Computed values

MgCdS2 in I-42d, #122 by DFT (r2SCAN) (remark: signs depend on the cell's orientation) -> electrooptic constant r63 -1.90 pm/V, electrooptic constant r41 -1.69 pm/V
MgZnTe2 in P3m1 by r2SCAN and r2SCAN+rVV10 (remark: signs depend on the cell's orientation) -> electrooptic constant r33 -2.61 pm/V, electrooptic constant r22 1.89 pm/V, electrooptic constant r13 1.43 pm/V, electrooptic constant r51 1.19 pm/V
Y2WO6 in P2_12_12_1, #19 by DFT (r2SCAN) (remark: signs depend on the cell's orientation) -> electrooptic constant r63 3.52 pm/V, electrooptic constant r41 2.55 pm/V, electrooptic constant r52 0.88 pm/V
Sn2B2O5 in P1, #1 by DFT (r2SCAN) (remark: signs depend on the cell's orientation) -> electrooptic constant r23 -1.86 pm/V, electrooptic constant r11 -1.36 pm/V, electrooptic constant r13 0.87 pm/V, electrooptic constant r51 -0.56 pm/V, electrooptic constant r32 0.52 pm/V, electrooptic constant r31 -0.48 pm/V
BaSe3 in P-421m by r2SCAN and r2SCAN+rVV10 (remark: signs depend on the cell's orientation) -> electrooptic constant r63 1.05 pm/V, electrooptic constant r41 0.79 pm/V
MgGeSb2 in I-42d by r2SCAN and r2SCAN+rVV10 (remark: signs depend on the cell's orientation) -> electrooptic constant r63 -8.04 pm/V, electrooptic constant r41 -7.43 pm/V
MgBeSn2P4 in I-4 by DFT (r2SCAN) (remark: signs depend on the cell's orientation) -> electrooptic constant r63 -1.71 pm/V, electrooptic constant r41 -1.40 pm/V, electrooptic constant r13 -0.87 pm/V, electrooptic constant r51 -0.87 pm/V
Cd5(BO3)3Cl in Cm, #8 by DFT (r2SCAN) (remark: signs depend on the cell's orientation) -> electrooptic constant r51 -0.54 pm/V, electrooptic constant r21 -0.52 pm/V, electrooptic constant r42 -0.45 pm/V, electrooptic constant r53 -0.15 pm/V
Sr5(BO3)3Cl in C222_1, #20 by DFT (r2SCAN) (remark: signs depend on the cell's orientation) -> electrooptic constant r41 0.26 pm/V, electrooptic constant r52 0.15 pm/V, electrooptic constant r63 0.08 pm/V
CdZnTe2 in Cm by r2SCAN and r2SCAN+rVV10 (remark: signs depend on the cell's orientation) -> electrooptic constant r62 1.95 pm/V, electrooptic constant r21 1.93 pm/V, electrooptic constant r51 -1.90 pm/V, electrooptic constant r13 -1.85 pm/V
SrMg3(CO3)4 in R32 by DFT (r2SCAN) (remark: signs depend on the cell's orientation) -> electrooptic constant r11 -1.19 pm/V, electrooptic constant r41 1.03 pm/V
Pb2TiO(SeO3)2ClF in P2_1, #4 by DFT (r2SCAN) (remark: signs depend on the cell's orientation) -> electrooptic constant r22 -15.9 pm/V, electrooptic constant r32 -5.92 pm/V, electrooptic constant r12 -2.73 pm/V, electrooptic constant r52 1.54 pm/V, electrooptic constant r43 -1.32 pm/V, electrooptic constant r41 0.94 pm/V
TlBiP2S6 in P2_1, #4 by DFT (r2SCAN) (remark: signs depend on the cell's orientation) -> electrooptic constant r43 1.28 pm/V, electrooptic constant r32 0.43 pm/V
AsOF in P2_1, #4 by r2SCAN and r2SCAN+rVV10 (remark: signs depend on the cell's orientation) -> electrooptic constant r52 1.05 pm/V, electrooptic constant r63 0.93 pm/V, electrooptic constant r12 0.91 pm/V, electrooptic constant r43 -0.72 pm/V, electrooptic constant r41 0.66 pm/V, electrooptic constant r22 -0.46 pm/V
InNbO4 in Pnc2, #30 by DFT (r2SCAN) (remark: signs depend on the cell's orientation) -> electrooptic constant r33 6.59 pm/V, electrooptic constant r42 6.22 pm/V, electrooptic constant r23 3.05 pm/V, electrooptic constant r13 2.79 pm/V, electrooptic constant r51 2.20 pm/V
AlPS4 in P-42c, #112 by r2SCAN and r2SCAN+rVV10 (remark: signs depend on the cell's orientation) -> electrooptic constant r41 -2.02 pm/V, electrooptic constant r63 -1.52 pm/V
Ca4Sb2S in I-42d, #122 by r2SCAN and r2SCAN+rVV10 (remark: signs depend on the cell's orientation) -> electrooptic constant r63 -2.59 pm/V, electrooptic constant r41 -0.43 pm/V
LaF3 in P63cm by DFT (r2SCAN) (remark: signs depend on the cell's orientation) -> electrooptic constant r33 -0.50 pm/V, electrooptic constant r51 -0.38 pm/V, electrooptic constant r13 -0.26 pm/V
BaAu2GeSe3S in P1, #1 by r2SCAN and r2SCAN+rVV10 (remark: signs depend on the cell's orientation) -> electrooptic constant r21 7.84 pm/V, electrooptic constant r31 -6.52 pm/V, electrooptic constant r62 3.24 pm/V, electrooptic constant r53 -2.26 pm/V, electrooptic constant r12 1.41 pm/V, electrooptic constant r61 1.16 pm/V
ZnInGaSe3S in P1, #1 by r2SCAN and r2SCAN+rVV10 (remark: signs depend on the cell's orientation) -> electrooptic constant r41 -3.55 pm/V, electrooptic constant r52 -3.54 pm/V, electrooptic constant r63 -3.13 pm/V, electrooptic constant r53 0.43 pm/V, electrooptic constant r11 0.29 pm/V, electrooptic constant r21 -0.24 pm/V
CuBS2 in P21 by DFT (r2SCAN) (remark: signs depend on the cell's orientation) -> electrooptic constant r61 -4.18 pm/V, electrooptic constant r12 -4.01 pm/V, electrooptic constant r22 3.46 pm/V, electrooptic constant r43 -2.78 pm/V, electrooptic constant r63 1.99 pm/V, electrooptic constant r32 -1.85 pm/V
LiC5H3O2N4·2H2O in P1, #1 by r2SCAN and r2SCAN+rVV10 (remark: signs depend on the cell's orientation) -> electrooptic constant r11 -1.43 pm/V, electrooptic constant r43 -1.12 pm/V, electrooptic constant r22 1.11 pm/V, electrooptic constant r62 -0.65 pm/V, electrooptic constant r41 0.65 pm/V, electrooptic constant r32 -0.62 pm/V
SrLa2ZrO6 in R3 by DFT (r2SCAN) (remark: signs depend on the cell's orientation) -> electrooptic constant r13 -3.03 pm/V, electrooptic constant r11 -2.12 pm/V, electrooptic constant r51 -1.14 pm/V, electrooptic constant r22 -0.69 pm/V, electrooptic constant r33 -0.20 pm/V, electrooptic constant r41 -0.01 pm/V
GaZrSbO6 in P4_2nm, #102 by DFT (r2SCAN) (remark: signs depend on the cell's orientation) -> electrooptic constant r33 -0.93 pm/V, electrooptic constant r13 0.10 pm/V, electrooptic constant r51 0.01 pm/V